DFT results

Task: estimate the r²SCAN result for Ba₂Cu₃ (space group R3̄m, no. 166) (spin-orbit: if heavy).
Answer: ρ_ph(300 K) along the best-conducting direction (r2SCAN, SOC-corrected where applicable) 25.02 μΩ-cm, resistivity along the most resistive direction divided by that along the least resistive (r²SCAN, any spin-orbit correction included) 1.50, phonon contribution to the resistivity at 77 K from Ziman's formula with the r2SCAN functional and any spin-orbit coupling (SOC) correction 5.90 μΩ-cm, phonon-limited TCR at 300 K (r2SCAN, including any SOC correction) 0.344 % per K, τ_Drude (300 K, r2SCAN, SOC-corrected where applicable) 17.3 fs and intraband plasma energy at the r2SCAN level 3.17 eV